Computed values

formula  space group  method  remark  ΔHf [eV atom⁻¹]
VPt3S2Se6  Pm, #6  r2SCAN+D3(BJ)  doubtful: it includes the strain energy of another functional's geometry  -0.51
Mg2GeSe4  I-42m, #121  PET-OMat-S (machine-learned potential)  -  -0.80
Cr5Ir4  I4/mmm, #139  HSE06  -  0.63
Ca6SeTeS4  C2  PET-OMat-S (machine-learned potential)  -  -2.02
Ti2TaSi5Ge  P1, #1  PBEsol  -  -0.61
YFeB  P4/nmm, #129  PBEsol  -  -0.43
Ta8V8Fe5Co3  P422, #89  TM  doubtful: it includes the strain energy of another functional's geometry  -0.04
Sr4BiTe2Br  I4/mmm, #139  AM05  doubtful: it includes the strain energy of another functional's geometry  -1.66